Computed values

Task: estimate the r²SCAN result for Al1 C4 Eu2 Li1 N8 [#15].
Answer: V_zz(Li) 0.091 ×10²¹ V/m², (V_xx − V_yy)/V_zz at the Li site 0.44, absolute value of the nuclear quadrupole coupling constant of lithium 0.088 MHz, maximum lithium nuclear quadrupole resonance (NQR) frequency 0.045 MHz, V_zz(Al) 0.59 ×10²¹ V/m² and (V_xx − V_yy)/V_zz at the Al site 0.67

Q: What does r²SCAN give for NbIn2 [P4/mmm]?
A: The V_zz(Nb) is 3.53 ×10²¹ V/m², the (V_xx − V_yy)/V_zz at the Nb site is 0.00, the absolute value of the nuclear quadrupole coupling constant of niobium is 27.3 MHz, the maximum niobium nuclear quadrupole resonance (NQR) frequency is 4.56 MHz, the V_zz(In) is -11.1 ×10²¹ V/m² and the (V_xx − V_yy)/V_zz at the In site is 0.00.